With RPBE, we obtain for P diffusion along the coincidence interface between Rh (111) and the N-terminated (0001) face of WC-type TaN (16:13 supercell match, relative rotation 13.9°, with the strain (1.5% and 1.5%) applied to TaN) (remark: the same calculation in r2SCAN missed its lab check; an idealized interface) a relative stability of substitutional P (energy above the lowest-energy P state there) of 0.03 eV and an energy of the P–vacancy pair on the Rh lattice sites above the P ground-state configuration there of 0.00 eV.